According to r2SCAN + spin-orbit coupling, orthorhombic C$_{4}$H$_{5}$BrN$_{2}$S [Pca2$_{1}$] has a valence-band spin splitting of 15 meV, a valence-band spin-splitting constant of 0.12 eV Å and a conduction-band spin splitting of 1 meV.
According to r2SCAN + spin-orbit coupling, monoclinic LiNa$_{5}$Br$_{6}$ [C2/m] has a valence-band spin splitting of 0.00 meV, a valence-band spin-splitting constant of 0.00 eV Å, a conduction-band spin splitting of 0.00 meV and a CB spin-splitting coefficient α of 0.00 eV Å.
According to r2SCAN + spin-orbit coupling, RbNa2AgBr4 [Cmcm] has a valence-band spin splitting of 0.00 meV, a valence-band spin-splitting constant of 0.00 eV Å, a conduction-band spin splitting of 0.00 meV and a CB spin-splitting coefficient α of 0.00 eV Å.
According to r2SCAN + spin-orbit coupling, K3Sb2Cl9 [P-3m1] has a valence-band spin splitting of 0.00 meV, a valence-band spin-splitting constant of 0.00 eV Å, a conduction-band spin splitting of 0.00 meV and a CB spin-splitting coefficient α of 0.00 eV Å.
According to r2SCAN + spin-orbit coupling, BiSnSbO6 [P312] has a valence-band spin splitting of 1 meV, a conduction-band spin splitting of 5 meV and a CB spin-splitting coefficient α of 0.17 eV Å.
According to r2SCAN + spin-orbit coupling, MgCd3(SeO3)4 [P-1] has a valence-band spin splitting of 0.00 meV, a valence-band spin-splitting constant of 0.00 eV Å, a conduction-band spin splitting of 0.00 meV and a CB spin-splitting coefficient α of 0.00 eV Å.
According to r2SCAN + spin-orbit coupling, monoclinic C$_{9}$H$_{14}$ClNO$_{6}$ [C2/c] has a valence-band spin splitting of 0.00 meV, a valence-band spin-splitting constant of 0.00 eV Å, a conduction-band spin splitting of 0.00 meV and a CB spin-splitting coefficient α of 0.00 eV Å.
According to r2SCAN + spin-orbit coupling, orthorhombic ordered Sn$_{0.5}$Ge$_{0.5}$O$_{2}$ [Cmmm] has a valence-band spin splitting of 0.00 meV, a valence-band spin-splitting constant of 0.00 eV Å, a conduction-band spin splitting of 0.00 meV and a CB spin-splitting coefficient α of 0.00 eV Å.
At the r2SCAN + spin-orbit coupling level, monoclinic C$_{13}$H$_{10}$N$_{4}$ [Cc] shows a valence-band spin splitting of 0.00 meV and a conduction-band spin splitting of 0.00 meV.
According to r2SCAN + spin-orbit coupling, C4H2Cl2N4O3 [P21/c] has a valence-band spin splitting of 0.00 meV, a valence-band spin-splitting constant of 0.00 eV Å, a conduction-band spin splitting of 0.00 meV and a CB spin-splitting coefficient α of 0.00 eV Å.
According to r2SCAN + spin-orbit coupling, Li3Al(BO3)2 [P-1] has a valence-band spin splitting of 0.00 meV, a valence-band spin-splitting constant of 0.00 eV Å, a conduction-band spin splitting of 0.00 meV and a CB spin-splitting coefficient α of 0.00 eV Å.
At the r2SCAN + spin-orbit coupling level, triclinic Tl$_{2}$SiSeS$_{2}$ [P$\bar{1}$] shows a valence-band spin splitting of 0.00 meV, a valence-band spin-splitting constant of 0.00 eV Å, a conduction-band spin splitting of 0.00 meV and a CB spin-splitting coefficient α of 0.00 eV Å.
According to r2SCAN + spin-orbit coupling, orthorhombic PdNa$_{2}$S$_{2}$ [Cmc2$_{1}$] has a valence-band spin splitting of 0.00 meV and a conduction-band spin splitting of 1 meV.
At the r2SCAN + spin-orbit coupling level, triclinic C$_{20}$H$_{18}$CdN$_{2}$O$_{10}$ [P$\bar{1}$] shows a valence-band spin splitting of 0.00 meV, a valence-band spin-splitting constant of 0.00 eV Å, a conduction-band spin splitting of 0.00 meV and a CB spin-splitting coefficient α of 0.00 eV Å.
According to r2SCAN + spin-orbit coupling, orthorhombic GaInSr$_{2}$Se$_{5}$ [Cmc2$_{1}$] has a valence-band spin splitting of 0.00 meV, a valence-band spin-splitting constant of 0.17 eV Å, a conduction-band spin splitting of 0.00 meV and a CB spin-splitting coefficient α of 0.20 eV Å.
According to r2SCAN + spin-orbit coupling, RbRhSe2 [R-3m] has a valence-band spin splitting of 0.00 meV, a valence-band spin-splitting constant of 0.00 eV Å, a conduction-band spin splitting of 0.00 meV and a CB spin-splitting coefficient α of 0.00 eV Å.
According to r2SCAN + spin-orbit coupling, monoclinic FrNbP$_{2}$O$_{8}$ [C2/m] has a valence-band spin splitting of 0.00 meV, a valence-band spin-splitting constant of 0.00 eV Å, a conduction-band spin splitting of 0.00 meV and a CB spin-splitting coefficient α of 0.00 eV Å.
At the r2SCAN + spin-orbit coupling level, orthorhombic AlSbO$_{4}$ [Cmmm] shows a valence-band spin splitting of 0.00 meV, a valence-band spin-splitting constant of 0.00 eV Å, a conduction-band spin splitting of 0.00 meV and a CB spin-splitting coefficient α of 0.00 eV Å.
At the r2SCAN + spin-orbit coupling level, C16H14N2S3 [P-1] shows a valence-band spin splitting of 0.00 meV, a valence-band spin-splitting constant of 0.00 eV Å, a conduction-band spin splitting of 0.00 meV and a CB spin-splitting coefficient α of 0.00 eV Å.
According to r2SCAN + spin-orbit coupling, trigonal PdZnCl$_{6}$ [P$\bar{3}$1c] has a valence-band spin splitting of 0.00 meV, a valence-band spin-splitting constant of 0.00 eV Å, a conduction-band spin splitting of 0.00 meV and a CB spin-splitting coefficient α of 0.00 eV Å.
At the r2SCAN + spin-orbit coupling level, CsCdRhBr6 [P312] shows a valence-band spin splitting of 0.00 meV and a conduction-band spin splitting of 12 meV.
At the r2SCAN + spin-orbit coupling level, tetragonal Sn$_{2}$KBr$_{5}$ [I4/mcm] shows a valence-band spin splitting of 0.00 meV, a valence-band spin-splitting constant of 0.00 eV Å, a conduction-band spin splitting of 0.00 meV and a CB spin-splitting coefficient α of 0.00 eV Å.
At the r2SCAN + spin-orbit coupling level, SrZnAs2O7 [P21/c] shows a valence-band spin splitting of 0.00 meV, a valence-band spin-splitting constant of 0.00 eV Å, a conduction-band spin splitting of 0.00 meV and a CB spin-splitting coefficient α of 0.00 eV Å.
According to r2SCAN + spin-orbit coupling, triclinic C$_{6}$H$_{28}$As$_{4}$N$_{2}$O$_{20}$Zn$_{4}$ [P$\bar{1}$] has a valence-band spin splitting of 0.00 meV, a valence-band spin-splitting constant of 0.00 eV Å, a conduction-band spin splitting of 0.00 meV and a CB spin-splitting coefficient α of 0.00 eV Å.
According to r2SCAN + spin-orbit coupling, monoclinic Na$_{3}$InP$_{2}$O$_{8}$ [C2/m] has a valence-band spin splitting of 0.00 meV, a valence-band spin-splitting constant of 0.00 eV Å, a conduction-band spin splitting of 0.00 meV and a CB spin-splitting coefficient α of 0.00 eV Å.
According to r2SCAN + spin-orbit coupling, monoclinic Na$_{3}$HO [P2$_{1}$/m] has a valence-band spin splitting of 0.00 meV, a valence-band spin-splitting constant of 0.00 eV Å, a conduction-band spin splitting of 0.00 meV and a CB spin-splitting coefficient α of 0.00 eV Å.
According to r2SCAN + spin-orbit coupling, monoclinic BiY$_{2}$Na$_{3}$Se$_{6}$ [C2/m] has a valence-band spin splitting of 0.00 meV, a valence-band spin-splitting constant of 0.00 eV Å, a conduction-band spin splitting of 0.00 meV and a CB spin-splitting coefficient α of 0.00 eV Å.
According to r2SCAN + spin-orbit coupling, monoclinic C$_{13}$H$_{16}$S$_{5}$ [P2$_{1}$] has a valence-band spin splitting of 1 meV and a conduction-band spin splitting of 0.00 meV.
According to r2SCAN + spin-orbit coupling, monoclinic ScCdRbS$_{3}$ [P2$_{1}$/m] has a valence-band spin splitting of 0.00 meV, a valence-band spin-splitting constant of 0.00 eV Å, a conduction-band spin splitting of 0.00 meV and a CB spin-splitting coefficient α of 0.00 eV Å.
At the r2SCAN + spin-orbit coupling level, orthorhombic SOF$_{9}$As [Pnma] shows a valence-band spin splitting of 0.00 meV, a valence-band spin-splitting constant of 0.00 eV Å, a conduction-band spin splitting of 0.00 meV and a CB spin-splitting coefficient α of 0.00 eV Å.
According to r2SCAN + spin-orbit coupling, monoclinic C$_{7}$H$_{6}$BNO$_{3}$ [P2$_{1}$/c] has a valence-band spin splitting of 0.00 meV, a valence-band spin-splitting constant of 0.00 eV Å, a conduction-band spin splitting of 0.00 meV and a CB spin-splitting coefficient α of 0.00 eV Å.
According to r2SCAN + spin-orbit coupling, monoclinic BiTeSe [C2/m] has a valence-band spin splitting of 0.00 meV, a valence-band spin-splitting constant of 0.00 eV Å, a conduction-band spin splitting of 0.00 meV and a CB spin-splitting coefficient α of 0.00 eV Å.